Computed values

When an isolated Mo adatom on Ru(0001) covered with 0.25 ML of N is calculated with RPBE (remark: the same calculation in r2SCAN+rVV10 missed its lab check on metal adatoms; the added element's arrangement is assumed), the energy change on adsorbing an isolated atom on the surface (negative if bound) is -4.269 eV. When a Mn monomer on Cu(111) is calculated with DFT (PBEsol) (remark: the same calculation in r2SCAN+rVV10 missed its lab check on metal adatoms), the energy change on adsorbing an isolated atom on the surface (negative if bound) is -2.848 eV. We ran r2SCAN+rVV10 on an isolated Mo adatom on Mo(110) with in-surface Ge at a concentration of 1/4 ML (remark: this method missed its lab check on metal adatoms; the added element's arrangement is assumed) and found that its energy change on adsorbing an isolated atom on the surface (negative if bound) is -4.059 eV. We ran RPBE on an isolated W adatom on one Ti layer pseudomorphic with Ta(110) (remark: the same calculation in r2SCAN+rVV10 missed its lab check on metal adatoms; the added element's arrangement is assumed) and found that its energy change on adsorbing an isolated atom on the surface (negative if bound) is -5.219 eV. When an Ir monomer on Rh(100) is calculated with DFT (PBEsol) (remark: the same calculation in r2SCAN+rVV10 missed its lab check on metal adatoms; functionals disagree on its spin), the energy change on adsorbing an isolated atom on the surface (negative if bound) is -6.849 eV. We ran RPBE on a single Ru adatom on W(110) with 0.25 ML In substituted into the top layer (remark: the same calculation in r2SCAN+rVV10 missed its lab check on metal adatoms; the added element's arrangement is assumed) and found that its energy change on adsorbing an isolated atom on the surface (negative if bound) is -5.654 eV.